Simulation summary

dried amorphous SiO₂ with strained, exposed Si sites and 1.4 free OH/nm², band of the bend of OH bonded to Si (mixed with the Si-O stretch of OH bonded to Si; one mode per cell) at the reacting site before the step O-H* + SiMe3(NMe2) → O-SiMe3* + HNMe2, lateral cell size 1.5 nm² by rev-vdW-DF2 (remark: not checked against measurements; one small patch, and a learned potential made the glass) -> out-of-plane IR intensity per cell 57 km/mol
otherwise hydrogen-covered silicon (110) face, band of the Si-H stretch of SiH bonded to three Si (2 modes per cell) at the reacting site after the step Si2H6(g) → SiH3* + SiH3* (at two bonded surface atoms (bare Ge and bare Ge)), lateral cell size 1.3 nm² by r2SCAN+rVV10 (remark: not checked against measurements; this method's intensities are noisy on Si and Ge, and weak ones by twofold or more; the product may have lower forms) -> out-of-plane IR intensity per cell 14 km/mol